{"formula": "ZnPbSSe", "sg": "R3m", "xc": "PET-OMAD-S (machine-learned potential)", "remark": "doubtful: the cell is unstable against strain in DFT", "elastic modulus C44 [GPa]": 26.80, "polycrystalline Poisson's ratio ν (Hill average)": 0.365, "polycrystalline P-wave velocity [km s⁻¹]": 3.526, "transverse wave speed cT in a polycrystalline solid [km s⁻¹]": 1.624, "θD from elastic constants [K]": 195.7}
{"formula": "Zr4Ir2Co", "sg": "R-3m, no. 166", "xc": "PET-OMat-S (machine-learned potential)", "elastic modulus C44 [GPa]": 40.53, "polycrystalline Poisson's ratio ν (Hill average)": 0.394, "polycrystalline P-wave velocity [km s⁻¹]": 4.472, "transverse wave speed cT in a polycrystalline solid [km s⁻¹]": 1.873, "θD from elastic constants [K]": 235.0}
{"formula": "LaAu4Al3", "sg": "P4/mmm", "xc": "PET-OMAD-S (machine-learned potential)", "elastic modulus C44 [GPa]": 22.39, "polycrystalline Poisson's ratio ν (Hill average)": 0.382, "polycrystalline P-wave velocity [km s⁻¹]": 3.525, "transverse wave speed cT in a polycrystalline solid [km s⁻¹]": 1.538, "θD from elastic constants [K]": 191.9}
{"formula": "Mn2FeNi9", "sg": "P-3m1", "xc": "PET-OMat-S (machine-learned potential)", "elastic modulus C44 [GPa]": 79.63, "polycrystalline Poisson's ratio ν (Hill average)": 0.284, "polycrystalline P-wave velocity [km s⁻¹]": 5.962, "transverse wave speed cT in a polycrystalline solid [km s⁻¹]": 3.276, "θD from elastic constants [K]": 486.1}
{"formula": "Sn3CuPd2", "sg": "R-3c, no. 167", "xc": "SevenNet-l3i5 (machine-learned potential)", "elastic modulus C44 [GPa]": 31.21, "polycrystalline Poisson's ratio ν (Hill average)": 0.426}
{"formula": "Ta3WSe6", "sg": "R3, no. 146", "xc": "PET-OMAD-S (machine-learned potential)", "elastic modulus C44 [GPa]": 109.9, "polycrystalline Poisson's ratio ν (Hill average)": 0.292, "polycrystalline P-wave velocity [km s⁻¹]": 4.502, "transverse wave speed cT in a polycrystalline solid [km s⁻¹]": 2.442, "θD from elastic constants [K]": 301.4}
{"formula": "SnZn3", "sg": "Pm-3m", "case": "on the lattice of SnNi3", "xc": "PBEsol", "elastic modulus C44 [GPa]": 52.31, "polycrystalline Poisson's ratio ν (Hill average)": 0.391, "polycrystalline P-wave velocity [km s⁻¹]": 6.193, "transverse wave speed cT in a polycrystalline solid [km s⁻¹]": 2.624, "θD from elastic constants [K]": 381.2}
{"formula": "Cs2ZrClBr5", "sg": "I4mm, no. 107", "xc": "PET-MAD-S 1.6 (machine-learned potential)", "elastic modulus C44 [GPa]": 7.72, "polycrystalline Poisson's ratio ν (Hill average)": 0.260, "polycrystalline P-wave velocity [km s⁻¹]": 2.220, "transverse wave speed cT in a polycrystalline solid [km s⁻¹]": 1.264, "θD from elastic constants [K]": 127.0}
{"formula": "Fe3Cu2", "sg": "R-3m, no. 166", "xc": "MACE-MPA-0 (machine-learned potential)", "remark": "not the ground state", "elastic modulus C44 [GPa]": 28.77, "polycrystalline Poisson's ratio ν (Hill average)": 0.397, "polycrystalline P-wave velocity [km s⁻¹]": 4.246, "transverse wave speed cT in a polycrystalline solid [km s⁻¹]": 1.758, "θD from elastic constants [K]": 259.7}
{"formula": "La2Al4Si4ON", "sg": "P4/mmm, no. 123", "xc": "MACE-MPA-0 (machine-learned potential)", "remark": "doubtful: it relaxed to a cell whose proportions differ from the given one's by over 8%", "elastic modulus C44 [GPa]": 8.99, "polycrystalline Poisson's ratio ν (Hill average)": 0.413, "polycrystalline P-wave velocity [km s⁻¹]": 5.832, "transverse wave speed cT in a polycrystalline solid [km s⁻¹]": 2.245, "θD from elastic constants [K]": 297.7}
{"formula": "InGa2BAs4", "sg": "R3m, no. 160", "xc": "PET-OMat-S (machine-learned potential)", "elastic modulus C44 [GPa]": 33.21, "polycrystalline Poisson's ratio ν (Hill average)": 0.269, "Vickers hardness HV from an empirical formula [GPa]": 5.237, "polycrystalline P-wave velocity [km s⁻¹]": 4.610, "transverse wave speed cT in a polycrystalline solid [km s⁻¹]": 2.591, "θD from elastic constants [K]": 303.2}
{"formula": "Na2SnF6", "sg": "P-31m, no. 162", "xc": "PET-MAD-S 1.6 (machine-learned potential)", "elastic modulus C44 [GPa]": 40.94, "polycrystalline Poisson's ratio ν (Hill average)": 0.283, "polycrystalline P-wave velocity [km s⁻¹]": 4.641, "transverse wave speed cT in a polycrystalline solid [km s⁻¹]": 2.552, "θD from elastic constants [K]": 356.7}
{"formula": "V3Nb2", "sg": "R-3m, no. 166", "xc": "SevenNet-l3i5 (machine-learned potential)", "elastic modulus C44 [GPa]": 24.41, "polycrystalline Poisson's ratio ν (Hill average)": 0.447, "polycrystalline P-wave velocity [km s⁻¹]": 5.165, "transverse wave speed cT in a polycrystalline solid [km s⁻¹]": 1.599, "θD from elastic constants [K]": 218.3}
{"formula": "LaPd6Sb", "sg": "P4/mmm", "xc": "MACE-MPA-0 (machine-learned potential)", "elastic modulus C44 [GPa]": 44.43, "polycrystalline Poisson's ratio ν (Hill average)": 0.366, "polycrystalline P-wave velocity [km s⁻¹]": 4.156, "transverse wave speed cT in a polycrystalline solid [km s⁻¹]": 1.912, "θD from elastic constants [K]": 245.4}
{"formula": "TiNbSi2As2", "sg": "P4mm", "xc": "PET-OMAD-S (machine-learned potential)", "elastic modulus C44 [GPa]": 86.59, "polycrystalline Poisson's ratio ν (Hill average)": 0.227, "polycrystalline P-wave velocity [km s⁻¹]": 6.505, "transverse wave speed cT in a polycrystalline solid [km s⁻¹]": 3.867, "θD from elastic constants [K]": 510.1}
{"formula": "Ru2CoPt4Ti", "sg": "P4/mmm", "xc": "PET-OMat-S (machine-learned potential)", "remark": "not the ground state", "elastic modulus C44 [GPa]": 153.6, "polycrystalline Poisson's ratio ν (Hill average)": 0.268, "polycrystalline P-wave velocity [km s⁻¹]": 5.059, "transverse wave speed cT in a polycrystalline solid [km s⁻¹]": 2.849, "θD from elastic constants [K]": 387.2}